Simulation summary

Task: estimate the r²SCAN+rVV10 result for the reaction Hf(NMe2)4 → C8H23HfN4* + H* (by C-H scission; Hf(NMe2)4 = tetrakis(dimethylamido)hafnium) at a full inhibitor layer of butanethiol (bound by BuSH → C4H9* + S* + ½ H2; 2.7 per nm²), less one molecule per cell, on clean W(110) (simulation cell cross-section 1.48 nm²) (remark: not checked against measurements; an unconfirmed saddle).
Answer: transition-state energy (relative to the separated reactants) -0.61 eV, activation barrier (from the adsorbed state) 0.56 eV and shift of the transition-state energy by the inhibitor (inhibited less uninhibited surface, each at its best site) 3.01 eV